Simulation summary

## perovskite SrBiO₃, (010) face, terminated by O over O and SrO, from the bulk band edges
HSE06 results
VBM depth below vacuum: 5.2 eV

## Y₃CoO₆ (#36), (010) face, terminated by 2 O over O and 3 Y
r2SCAN+U results
height of occupied surface states above the valence-band maximum (VBM): 0.43 eV
direction-averaged surface stress (tensile positive): -1.0 N/m

## Tl3VSe4 (I-43m), Ce on Tl's site
r2SCAN+rVV10 with HSE06 band edges results
E_ZPL (electron capture, initial charge +2): 1.17 eV
reorganization energy for electron capture by the q = +2 defect: 0.20 eV
photoluminescence peak energy for radiative recombination of a conduction-band electron with the defect in charge state +2: 0.97 eV
emission FWHM at 300 K for electron capture in charge state +2: 0.24 eV

## Mo2Se3S (P3m1), S vacancy, in the growth that favours it most
r2SCAN+rVV10 with HSE06 band edges results
ΔE_f(q = 0) with the Fermi energy at the VBM: 1.98 eV
ΔE_f(q = -1) with the Fermi energy at the VBM: 2.85 eV
ΔE_f(q = -2) with the Fermi energy at the VBM: 4.44 eV

## NbIrS₄ (#31), (001) face, terminated by S over S, S, S and Nb₂Ir₂, from the bulk band edges
r2SCAN+rVV10 results
E_vac − E_CBM: 5.7 eV

## zinc(II) oxide, hole trapped by its own lattice distortion
r2SCAN results
remark: no self-trapped carrier was found
energy gain of the trapped state over the delocalized state: 0.00 eV

## CdICl (#11)
r2SCAN+rVV10 results
area-normalized exfoliation energy: 10.3 meV Å⁻²
E_exfol/atom: 48 meV/atom
exfoliation energy relative to a lower-energy bulk stacking: 12.2 meV Å⁻²

## β-gallium(III) oxide, Li_Ga–Li_Ga pair
HSE06 results
remark: Li_Ga–Li_Ga(-4) may not be converged
transition level (3-/4-) above E_v: 2.97 eV
transition level (3-/4-) below E_c: 1.22 eV

## 4H-silicon carbide, Cl_C–v_C pair
HSE06 results
remark: Cl_C–v_C(+4) may not be converged
transition level (4+/3+) above E_v: 0.04 eV
transition level (4+/3+) below E_c: 3.10 eV

## Ag₂Ga₂TeS₃ (#5), v_Te defect
r2SCAN with HSE06 band edges results
zero-phonon line energy E_ZPL for capture of a hole by the defect with charge -1: 1.23 eV
relaxation energy for hole capture in charge state -1: 0.23 eV
mean phonon energy of the q → q + 1 hole-capture transition with q = -1: 24 meV
lower bound on the HR factor for hole capture at charge -1: 9.5
classical nonradiative hole-trapping barrier (defect charge -1 before capture): 1.10 eV
PL peak position for radiative hole capture by the -1 charge state: 1.00 eV

## RbBi₅Te₈ (#12)
r2SCAN+rVV10 results
ΔH_f: -0.4 eV/atom

## terbium orthophosphate (#141), Ca_Tb defect, in the growth that favours it most
r2SCAN with HSE06 band edges results
remark: further charges may be stable
ΔE_f(q = 0) with the Fermi energy at the VBM: 1.63 eV
ΔE_f(q = -1) with the Fermi energy at the VBM: 2.84 eV

## natrotantite (Na₂Ta₄O₁₁), F_O defect, site 36f at 0.03 0.28 0.53, in the growth that favours it most
r2SCAN with HSE06 band edges results
remark: further charges may be stable
ΔE_f(q = +1) with the Fermi energy at the VBM: -3.80 eV
ΔE_f(q = 0) with the Fermi energy at the VBM: 0.82 eV

## silicon, N_Si–Sn_Si pair
HSE06 results
pair binding energy (isolated defects minus complex) for N_Si⁺ + Sn_Si⁰ ⇌ (N_Si–Sn_Si)⁺: 0.64 eV
pair binding energy (isolated defects minus complex) for N_Si⁰ + Sn_Si⁰ ⇌ (N_Si–Sn_Si)⁰: 0.41 eV
pair binding energy (isolated defects minus complex) for N_Si⁻ + Sn_Si⁰ ⇌ (N_Si–Sn_Si)⁻: 0.37 eV

## Bi₂AsS₂ (#12), neutral v_S defect, site 4i at 0.33 0 0.42, S-rich
r2SCAN+rVV10 results
defect formation enthalpy ΔH_f: 1.7 eV

## KCrV₂O₇ (#13), (100) face, terminated by half a layer of K over O
r2SCAN+U results
vertical relaxation of surface potassium (negative towards the centre of the slab): -0.45 angstrom